Crystal	Space group	Method	Re(ε) at 633 nm	Optical dielectric constant (imaginary part, 633 nm)
Mg2Al3B10	P6/mmm	r²SCAN	-1.6	6.9
Pt3GaO8	R-3m	r2SCAN+rVV10	6.0	0.78
La2MgAu3Ga4	P-4m2	r²SCAN	-1.7	18
AuZn15	P-6m2	r²SCAN	-23	48
TeSe2	Cmmm	r2SCAN+rVV10	15	5.1
Ni2RhAu	P4/mmm	r²SCAN	-17	23
Zr4PdZn	P4/mmm	r²SCAN	-1.2	25
AgGa6	P4/mmm	r²SCAN	-39	44
Ti2TaMo3	Cmmm	r²SCAN	-1.9	16
CaY3Zr2N6	C2/m	r²SCAN	5.1	0.55
NiPdTe3	Pm	r²SCAN	-12	20
Ac2HgO2	I4/mmm	r2SCAN+rVV10	0.74	0.72
YScRh	P-62m	r²SCAN	4.0	13
YPd	Cmcm	r²SCAN	-2.9	15
Ni6RhPd	P4/mmm	r²SCAN	-16	26
Cu4AuZn	P21/m	r²SCAN	-16	9.3
Y2Pt4Al3Si	P-4m2	r²SCAN	-7.5	13
InTe2Se	P21/m	r2SCAN+rVV10	-8.7	19
Pd2BiAs	R-3m	r²SCAN	-13	22
Mg2ZrIn	P4/mmm	r²SCAN	0.93	15
Y2MgRu5Si2	P4/mbm	r²SCAN	5.2	14
HfNi3Pt4	I4/mmm	r²SCAN	-0.11	21
NiIr2	I4/mmm	r²SCAN	-25	31
VW6Mo	Cmmm	r²SCAN	-0.22	25
Y2ScMg	P4/mmm	r²SCAN	0.25	14
Ca3Zn9Si2	Immm	r²SCAN	-9.6	23
BaMgZnIn2	I-4m2	r²SCAN	-0.13	22
YFe4B2	Cmmm	r²SCAN	-5.1	18
BaLa2Mg	P4mm	r²SCAN	-10	16
Ca2RhPd3Sb4	P-4m2	r²SCAN	-5.9	8.5
Rb3Ag2PdBr9	P-3m1	r2SCAN+rVV10	-1.4	3.4
Au6Ga2Al	P-62m	r²SCAN	-22	22